Calculated properties

hexagonal lanthanum oxide (space group P-3m1), Cr on the La site (Cr_La), charge +1, spin 1, about C3v symmetry, nucleus: Cr with 4 O at 1.77 to 1.82 Å, part of the defect and with the most spin by PBEsol on HSE06 geometries (remark: transition-metal guests' couplings missed their lab check; the orbital term is left out, and may be large) -> ⁵³Cr isotropic HFCC a_iso 23.4 MHz, chromium-53 anisotropic hyperfine coupling T (A∥ = a_iso + 2T) -10.8 MHz
alpha-alumina, Cr on the Al site (Cr_Al), charge +1, spin 1, about C1 symmetry, nucleus: Cr with 6 O at 1.84 to 1.96 Å, part of the defect and with the most spin by DD-PBE0 on HSE06 geometries (remark: transition-metal guests' couplings missed their lab check; the orbital term is left out, and may be large) -> ⁵³Cr isotropic HFCC a_iso 29.0 MHz, chromium-53 anisotropic hyperfine coupling T (A∥ = a_iso + 2T) 10.2 MHz
Si2N2O (space group Cmc21), Cr on Si's site, charge -1, spin 3/2, about C1 symmetry, nucleus: Cr with 1 O at 1.84 Å and 3 N at 1.91 to 1.92 Å, part of the defect and with the most spin by PBEsol on HSE06 geometries (remark: transition-metal guests' couplings missed their lab check; the orbital term is left out, and may be large) -> ⁵³Cr isotropic HFCC a_iso 21.1 MHz, chromium-53 anisotropic hyperfine coupling T (A∥ = a_iso + 2T) -4.13 MHz
diamond cubic Si (space group Fd-3m), In on Si's site next to interstitial Cr, charge 0, spin 5/2, about C3v symmetry, nucleus: Cr with 9 Si at 2.50 to 2.81 Å and 1 In at 2.64 Å, part of the defect and with the most spin by HSE06 (remark: transition-metal guests' couplings missed their lab check; the orbital term is left out, and may be large) -> ⁵³Cr isotropic HFCC a_iso 17.5 MHz, chromium-53 anisotropic hyperfine coupling T (A∥ = a_iso + 2T) -0.26 MHz